Calculations on Hg3ZnSe3Te (Pm) with DFT-HSE06 yield a calculated smallest direct gap of 0.303 eV.
With HSEsol, we obtain for Ni2Sn3 (P63/mmc) a density of states within about 0.2 eV of the Fermi level of 0.261 states/eV per atom.
With HSE06+D3, we obtain for H2Mg2O3 (P-3m1) a calculated band gap of 5.83 eV.
With SevenNet-l3i5 (machine-learned potential), we obtain for ordered Mg0.5Cd0.25Zn0.25Te (R3m) a bulk modulus of 35 GPa.